First-principles data

Cu (111) (Fm-3m) with an IrGe (011) (Pnma) overlayer, lattice match 3 / r2SCAN+rVV10 / interface separation energy: 2.73 J/m^2 / shortest interfacial contact distance: 2.27 Å / work function difference (IrGe minus Cu): -0.180 eV
BAs (110) (F-43m) with a SrO (100) (Fm-3m) overlayer / r2SCAN+rVV10 / interface separation energy: 0.353 J/m^2 / shortest interfacial contact distance: 3.19 Å / dipole potential step across the interface: -0.895 eV
CdSe (10-10) (P63mc) with a BaTe2 (100) (I4/mcm) overlayer / r2SCAN+rVV10 / interface separation energy: 0.837 J/m^2 / shortest interfacial contact distance: 2.79 Å / dipole potential step across the interface: -0.302 eV
BaO2 (001) (I4/mmm) with an AgScO2 (0001) (R-3m) overlayer / r2SCAN+rVV10 / interface separation energy: 0.975 J/m^2 / shortest interfacial contact distance: 2.13 Å / dipole potential step across the interface: -0.275 eV
ZnSnSb2 (110) (I-42d) with an Au (111) (Fm-3m) overlayer / r2SCAN+rVV10 (remark: this method failed a lab check: work of separation) / interface separation energy: 1.43 J/m^2
Mg2Si (111) (Fm-3m) with an AgCu2PS4 (110) (Pmn21) overlayer / r2SCAN+rVV10 / interface separation energy: 0.769 J/m^2 / shortest interfacial contact distance: 2.33 Å / dipole potential step across the interface: 0.795 eV
Cr3Si (100) (Pm-3n) with a Li (110) (Im-3m) overlayer, lattice match 2 / r2SCAN+rVV10 / interface separation energy: 2.22 J/m^2 / shortest interfacial contact distance: 2.59 Å / work function difference (Li minus Cr3Si): -1.61 eV
Fd-3m Lu2Ti2O7(110) on Pm-3m SrTiO3(110) / r2SCAN+rVV10 / interface separation energy: 1.27 J/m^2 / shortest interfacial contact distance: 1.83 Å / dipole potential step across the interface: -0.787 eV
CaSnO3 (001) (Pnma) with a TiSb2 (101) (I4/mcm) overlayer, lattice match 2 / r2SCAN+rVV10 (remark: this method failed a lab check: work of separation) / interface separation energy: 1.62 J/m^2
Lu2O3 (100) (Ia-3) with a Cu2ZnGeS4 (001) (I-42m) overlayer / r2SCAN+rVV10 / interface separation energy: 1.04 J/m^2 / shortest interfacial contact distance: 1.86 Å / dipole potential step across the interface: 0.805 eV
RhF3 (10-14) (R-3c) with a Cu (110) (Fm-3m) overlayer / r2SCAN+rVV10 (remark: this method failed a lab check: work of separation) / interface separation energy: 2.22 J/m^2
Pt (111) on MgO (110) / r2SCAN+rVV10 (remark: this method failed a lab check: a work of adhesion's change between two substrates) / work of interfacial separation per unit area: 2.15 J/m^2 / effective work of adhesion min(W_sep, 2γ_metal): 2.15 J/m^2 / contact angle: 88.6 ° [lab value: Pt on MgO: work of adhesion 1.51 J/m² ((100) face, solid metal particles, ultrahigh vacuum, GISAXS particle shape)]
ScPtSb (110) (F-43m) with a ZrB12 (110) (Fm-3m) overlayer / r2SCAN+rVV10 (remark: this method failed a lab check: work of separation) / interface separation energy: 2.53 J/m^2
Ru (10-10) (P63/mmc) with a TbAs (100) (Fm-3m) overlayer / r2SCAN+rVV10 / interface separation energy: 3.19 J/m^2 / shortest interfacial contact distance: 2.39 Å / work function difference (TbAs minus Ru): -0.870 eV
ScPt (111) (Pm-3m) with a Mg (0001) (P63/mmc) overlayer / r2SCAN+rVV10 / interface separation energy: 2.47 J/m^2 / shortest interfacial contact distance: 2.59 Å / work function difference (Mg minus ScPt): -0.461 eV
YNiBi (110) (F-43m) with a ZrO2 (110) (Fm-3m) overlayer / r2SCAN+rVV10 / interface separation energy: 1.87 J/m^2 / shortest interfacial contact distance: 2.05 Å / dipole potential step across the interface: -1.39 eV